Simulation summary

At the PBEsol level, BaAuIn2Si in #107 shows a V/N of 24.4 Å³ per atom.